BaSnF6 (R-3); HSE06; computed VBM–CBM gap 7.6 eV
Ga15InN16 (I-43m, #217); r2SCAN; G-modulus 107 GPa; modulus of elasticity 271 GPa
Pd4Zr4Lu3(001) surface (I4/mmm, #139); r2SCAN; work function 3.9 eV
copper(I) sulfate (Fddd, #70); r2SCAN; crystallographic density D_x 4.21 g/cm3; E_hull (compound itself excluded from the hull) 74 meV per atom; cohesive energy (E_coh) 4.13 eV/atom [observed: density 3.605 g/cm³]
KCu2SiSe4 (I-42m); r²SCAN+rVV10 (remark: the magnetic order is undecided); largest atomic magnetic moment 0.09 μ_B; spontaneous magnetization 0.03 T; abs((N_↑ − N_↓)/(N_↑ + N_↓)) at E_F 0.00 %; min(E_non-FM) − E_FM 2 meV per magnetic atom
LiBa4Ta3N8 (P21/c); r2SCAN; compression modulus 71 GPa
BiCuLiCs (P-3m1, #164); r²SCAN+rVV10; crystallographic density D_x 5.18 g/cm3; E_hull (compound itself excluded from the hull) 171 meV per atom; cohesive energy (E_coh) 2.54 eV/atom; density of states at the Fermi level 0.22 per eV per atom
Hf10C6As5 (P2/m, #10); r2SCAN; G-modulus 85 GPa; modulus of elasticity 216 GPa
CuLu2CsTeSe3 (Cmc21, #36); HSE06; computed VBM–CBM gap 1.5 eV
Ga8Pt5Cs(001) surface (P4/mmm, #123); RPBE (remark: relaxed again to a volume 9% larger than its try's); H adsorption energy (RPBE) -0.05 eV
HgCu2SiSe4 (I-42m, #121); r2SCAN; heat of formation -0.4 eV/atom
MnMgN2 (I-42d, #122); r2SCAN; largest atomic magnetic moment 2.36 μ_B; spontaneous magnetization 0.00 T; abs((N_↑ − N_↓)/(N_↑ + N_↓)) at E_F 0.00 %; min(E_non-FM) − E_FM -11 meV per magnetic atom
Ga4Pt3Fe (R3, #146); r2SCAN (remark: the magnetic order is undecided); largest atomic magnetic moment 2.59 μ_B; spontaneous magnetization 0.00 T; abs((N_↑ − N_↓)/(N_↑ + N_↓)) at E_F 0.00 %; min(E_non-FM) − E_FM -3 meV per magnetic atom
AgSbO3 (Cmcm); SCAN; crystallographic density D_x 7.37 g/cm3
Pt5SrGe2(103) surface (Immm, #71); r2SCAN; surface energy 1.1 J m⁻²
MgSi2B12 (Cm, #8); r2SCAN; heat of formation -0.1 eV/atom
Pd2NiSi3(012) surface (Pnma, #62), no spin; r2SCAN; surface energy 1.4 J m⁻²
Co5Fe3(221) surface (Cmmm, #65); r2SCAN; work function 4.9 eV
dysprosium fluorosulfide (P4/nmm, #129); r²SCAN+rVV10; compression modulus 123 GPa
Au8In7SnSe16 (P-4); HSEsol; computed E_g (with SOC) 1.42 eV; crystallographic density D_x 6.93 g/cm3; E_hull (compound itself excluded from the hull) 19 meV per atom
Sc6ThHf7N14 (R-3); r2SCAN; crystallographic density D_x 9.67 g/cm3; E_hull (compound itself excluded from the hull) 52 meV per atom; cohesive energy (E_coh) 7.08 eV/atom; density of states at the Fermi level 0.23 per eV per atom
CrB-type NiZr; r2SCAN; average formation energy E_f for a vacancy set 2.24 eV
AuCuSc2 (Fm-3m, #225); r2SCAN; G-modulus 44 GPa; modulus of elasticity 115 GPa
Sr5O2(AsO3)(AsO4) (P21), (100) surface; r2SCAN; surface energy 0.5 J m⁻²
Cs2Pt (P63/mmc); r²SCAN+rVV10; computed smallest direct band-gap energy E_g,dir 2.08 eV
ZnPdTi6 (F4132, #210); r²SCAN+rVV10; heat of formation -0.2 eV/atom
Sc2PbO4(100) surface (Pnma, #62); r2SCAN; surface energy 0.6 J m⁻²
Al6PdCa (P4/mmm, #123); r2SCAN; G-modulus 42 GPa; modulus of elasticity 108 GPa
tungsten sulfoselenide (Pnma, #62); r2SCAN; mean atomic volume 21 Å³/atom
CsCl-type InRh(221) surface; PBEsol; surface energy 1.5 J m⁻²
UGdLaO6 (C2/m, #12); r2SCAN; magnetization M 0.0 Bohr magnetons per atom
NiAs-type barium oxide (P63/mmc, #194); r²SCAN+rVV10 for the defects, against the other code's G0W0 band edges; p-type doping limit above the G0W0 VBM 0.30 eV; n-type doping limit below the G0W0 CBM -0.52 eV